{"compound": "Al3Ga2Ge3Te4", "space_group": "No. 166", "method": "r²SCAN+rVV10", "magnetic moment per atom [μB/atom]": 0.00}
{"compound": "BePtSi", "space_group": "No. 62", "method": "r2SCAN", "magnetic moment per atom [μB/atom]": 0.00}
{"compound": "ZnIrLaAs2", "space_group": "No. 129", "method": "r2SCAN", "magnetic moment per atom [μB/atom]": 0.00}
{"compound": "TiInSBr5", "space_group": "No. 4", "method": "r²SCAN+rVV10", "magnetic moment per atom [μB/atom]": 0.00}
{"compound": "PbZr2P", "space_group": "No. 166", "method": "r²SCAN+rVV10", "magnetic moment per atom [μB/atom]": 0.00}
{"compound": "Ru2DySiC", "space_group": "No. 63", "method": "r2SCAN", "remark": "4f moments left out", "magnetic moment per atom [μB/atom]": 0.00}
{"compound": "Ag10PdSb", "space_group": "No. 12", "method": "PBEsol", "magnetic moment per atom [μB/atom]": 0.00}
{"compound": "BeNi2", "space_group": "No. 139", "method": "PBE", "magnetic moment per atom [μB/atom]": 0.00}
{"compound": "RbGeCl3", "space_group": "No. 161", "method": "r²SCAN+rVV10", "magnetic moment per atom [μB/atom]": 0.00}
{"compound": "CuAu-I Ga0.5Al0.5As", "method": "r²SCAN+rVV10", "magnetic moment per atom [μB/atom]": 0.00}
{"compound": "GaAuSrBa", "space_group": "No. 216", "method": "r²SCAN+rVV10", "magnetic moment per atom [μB/atom]": 0.00}
{"compound": "CsSiHSe", "space_group": "No. 12", "method": "r²SCAN+rVV10", "magnetic moment per atom [μB/atom]": 0.00}